First-principles data

At the r2SCAN meta-GGA level, RaIn2F8 (space group C2/m) shows an E_hull of 2 meV atom⁻¹, a cohesive energy of the solid of 4.40 eV/atom, a mass density of 6.88 g/cm3 and a SOC-corrected formation energy of -3.187 eV/atom.